Relaxed structures from a DFT study of these cases:
- dicobalt hexacarbonyl tert-butylacetylene adsorbed on bare TiN(100)
- the reaction CCTBA → Co2(CO)6* + C6H10* (CCTBA = dicobalt hexacarbonyl tert-butylacetylene) on bare TiN(100)
- the reaction CCTBA → Co2(CO)5(C6H10)* + CO* (CCTBA = dicobalt hexacarbonyl tert-butylacetylene) on bare TiN(100)
- the reaction CCTBA → C12H9Co2O6* + H* (by C-H scission, with the H going to the surface's N; CCTBA = dicobalt hexacarbonyl tert-butylacetylene) on bare TiN(100)

They can include metastable forms and reference structures, such as a clean host or a free molecule. Learned potentials proposed many of the starting structures, and made any amorphous part.

A slab (C12Co2H10N52O6Ti52), relaxed in r2SCAN+rVV10 with the first 52 atoms held:
134
Lattice="10.77 0 0 0 10.77 0 0 0 30" pbc="T T F"
N 0 0 6
Ti 2.071 0.414 6
N 4.142 0.828 6
Ti 6.213 1.243 6
N 8.285 1.657 6
Ti 10.356 2.071 6
N 1.657 2.485 6
Ti 3.728 2.9 6
N 5.799 3.314 6
Ti 7.87 3.728 6
N 9.941 4.142 6
Ti 1.243 4.557 6
N 3.314 4.971 6
Ti 5.385 5.385 6
N 7.456 5.799 6
Ti 9.527 6.213 6
N 0.828 6.628 6
Ti 2.9 7.042 6
N 4.971 7.456 6
Ti 7.042 7.87 6
N 9.113 8.285 6
Ti 0.414 8.699 6
N 2.485 9.113 6
Ti 4.557 9.527 6
N 6.628 9.941 6
Ti 8.699 10.356 6
Ti 0 0 8.112
N 2.071 0.414 8.112
Ti 4.142 0.828 8.112
N 6.213 1.243 8.112
Ti 8.285 1.657 8.112
N 10.356 2.071 8.112
Ti 1.657 2.485 8.112
N 3.728 2.9 8.112
Ti 5.799 3.314 8.112
N 7.87 3.728 8.112
Ti 9.941 4.142 8.112
N 1.243 4.557 8.112
Ti 3.314 4.971 8.112
N 5.385 5.385 8.112
Ti 7.456 5.799 8.112
N 9.527 6.213 8.112
Ti 0.828 6.628 8.112
N 2.9 7.042 8.112
Ti 4.971 7.456 8.112
N 7.042 7.87 8.112
Ti 9.113 8.285 8.112
N 0.414 8.699 8.112
Ti 2.485 9.113 8.112
N 4.557 9.527 8.112
Ti 6.628 9.941 8.112
N 8.699 10.356 8.112
Ti 2.069 0.426 10.216
N 4.143 0.831 10.232
Ti 6.215 1.243 10.215
N 8.285 1.661 10.24
Ti 10.362 2.077 10.224
N 1.657 2.488 10.239
Ti 3.729 2.922 10.238
Ti 7.852 3.736 10.24
N 9.939 4.145 10.245
Ti 1.249 4.558 10.232
Ti 5.377 5.38 10.242
Ti 9.53 6.219 10.239
N 0.83 6.627 10.248
Ti 2.906 7.023 10.233
Ti 7.04 7.87 10.242
N 9.113 8.283 10.242
Ti 0.413 8.689 10.224
N 2.49 9.114 10.24
Ti 4.58 9.521 10.233
Ti 8.686 10.349 10.236
N 10.769 10.769 10.232
N 5.798 3.313 10.268
N 3.313 4.972 10.267
N 7.452 5.802 10.265
N 4.973 7.455 10.25
N 6.63 9.943 10.252
Ti 0.003 0.002 12.222
Ti 4.137 0.823 12.217
Ti 8.293 1.666 12.233
Ti 9.938 4.146 12.241
Ti 2.483 9.119 12.227
N 6.219 1.24 12.322
Ti 1.646 2.465 12.284
N 3.721 2.882 12.313
N 1.23 4.549 12.336
N 5.38 5.408 12.302
Ti 7.479 5.804 12.305
Ti 0.827 6.635 12.297
N 2.897 7.06 12.316
Ti 4.97 7.509 12.296
N 7.058 7.891 12.346
Ti 9.12 8.283 12.254
Ti 6.656 9.956 12.326
N 2.072 0.405 12.359
N 10.348 2.069 12.367
Ti 5.808 3.259 12.354
N 7.874 3.721 12.385
Ti 3.29 4.958 12.355
N 9.526 6.213 12.395
N 0.426 8.71 12.358
N 4.545 9.536 12.376
N 8.718 10.365 12.362
Co 5.453 5.661 14.252
H 9.879 8.851 14.393
O 1.74 2.408 14.628
O 5.492 2.868 14.607
O 1.201 6.565 14.636
H 9.798 0.569 14.69
C 4.982 3.957 14.76
H 5.205 10.326 14.809
C 2.121 5.89 14.908
C 4.786 7.188 14.851
C 6.262 10.231 14.888
C 2.424 3.299 14.968
C 7.011 5.565 15.006
Co 3.329 4.704 15.317
H 8.758 7.783 15.31
C 7.407 10.081 15.25
C 9.422 8.645 15.368
O 4.375 8.042 15.525
O 7.972 5.453 15.644
C 9.59 0.362 15.744
C 8.703 9.89 15.901
H 10.255 8.385 16.023
H 9.109 1.247 16.164
H 10.542 0.206 16.257
C 3.708 4.917 17.044
C 8.382 9.674 17.397
H 7.78 8.775 17.535
H 7.836 10.526 17.803
H 9.318 9.56 17.946
O 3.905 5.029 18.164

A slab (C12Co2H10N52O6Ti52), relaxed in r2SCAN+rVV10 with the first 52 atoms held:
134
Lattice="10.77 0 0 0 10.77 0 0 0 30" pbc="T T F"
N 0 0 6
Ti 2.071 0.414 6
N 4.142 0.828 6
Ti 6.214 1.243 6
N 8.285 1.657 6
Ti 10.356 2.071 6
N 1.657 2.485 6
Ti 3.728 2.9 6
N 5.799 3.314 6
Ti 7.87 3.728 6
N 9.942 4.142 6
Ti 1.243 4.557 6
N 3.314 4.971 6
Ti 5.385 5.385 6
N 7.456 5.799 6
Ti 9.527 6.214 6
N 0.828 6.628 6
Ti 2.9 7.042 6
N 4.971 7.456 6
Ti 7.042 7.87 6
N 9.113 8.285 6
Ti 0.414 8.699 6
N 2.485 9.113 6
Ti 4.557 9.527 6
N 6.628 9.942 6
Ti 8.699 10.356 6
Ti 0 0 8.112
N 2.071 0.414 8.112
Ti 4.142 0.828 8.112
N 6.214 1.243 8.112
Ti 8.285 1.657 8.112
N 10.356 2.071 8.112
Ti 1.657 2.485 8.112
N 3.728 2.9 8.112
Ti 5.799 3.314 8.112
N 7.87 3.728 8.112
Ti 9.942 4.142 8.112
N 1.243 4.557 8.112
Ti 3.314 4.971 8.112
N 5.385 5.385 8.112
Ti 7.456 5.799 8.112
N 9.527 6.214 8.112
Ti 0.828 6.628 8.112
N 2.9 7.042 8.112
Ti 4.971 7.456 8.112
N 7.042 7.87 8.112
Ti 9.113 8.285 8.112
N 0.414 8.699 8.112
Ti 2.485 9.113 8.112
N 4.557 9.527 8.112
Ti 6.628 9.942 8.112
N 8.699 10.356 8.112
N 0.001 0.001 10.236
Ti 2.062 0.429 10.223
N 4.143 0.832 10.237
Ti 6.225 1.26 10.223
Ti 10.351 2.072 10.236
N 1.655 2.489 10.244
Ti 3.73 2.921 10.238
N 9.94 4.141 10.248
Ti 1.25 4.555 10.235
Ti 5.378 5.375 10.247
Ti 9.531 6.209 10.231
N 0.829 6.626 10.247
Ti 2.905 7.023 10.231
N 4.972 7.454 10.241
Ti 7.039 7.859 10.221
N 9.114 8.285 10.236
Ti 0.418 8.693 10.222
N 2.487 9.115 10.236
Ti 4.56 9.522 10.218
N 6.631 9.946 10.237
Ti 8.704 10.373 10.235
N 8.286 1.662 10.257
N 5.799 3.314 10.265
Ti 7.857 3.719 10.258
N 3.313 4.971 10.268
N 7.453 5.795 10.262
Ti 4.138 0.814 12.229
Ti 9.943 4.145 12.244
Ti 9.112 8.285 12.228
Ti 2.488 9.118 12.226
Ti 6.629 9.954 12.229
Ti 0.01 10.764 12.243
N 6.213 1.225 12.349
Ti 8.308 1.639 12.33
Ti 1.653 2.469 12.291
N 3.721 2.886 12.312
Ti 5.802 3.25 12.344
N 1.232 4.555 12.342
N 5.38 5.412 12.311
Ti 7.478 5.809 12.301
Ti 0.821 6.64 12.296
N 2.899 7.063 12.312
Ti 4.97 7.516 12.284
N 7.057 7.898 12.329
N 2.075 0.405 12.367
N 10.361 2.068 12.359
N 7.871 3.733 12.376
Ti 3.29 4.974 12.355
N 9.524 6.217 12.391
N 0.419 8.701 12.351
N 4.557 9.539 12.375
N 8.707 10.343 12.364
Co 5.481 5.744 14.262
H 10.632 9.834 14.429
O 1.77 2.489 14.63
O 5.465 2.956 14.585
O 1.205 6.647 14.634
H 8.235 9.098 14.678
H 7.85 3 14.792
C 4.976 4.052 14.767
C 4.912 7.32 14.834
C 8.272 2.032 14.933
C 2.132 5.987 14.918
C 2.436 3.392 14.974
C 7.043 5.693 15.001
C 8.704 0.97 15.319
Co 3.337 4.798 15.329
C 10.669 10.258 15.439
H 0.521 0.383 15.451
O 4.623 8.219 15.511
O 8.022 5.654 15.625
C 8.344 9.325 15.744
C 9.253 10.544 15.957
H 0.373 9.49 16.055
H 7.345 9.498 16.148
H 8.772 8.45 16.236
C 3.716 5.013 17.056
C 9.326 0.095 17.465
H 9.99 0.94 17.648
H 8.338 0.337 17.857
H 9.711 9.992 17.995
O 3.918 5.127 18.176
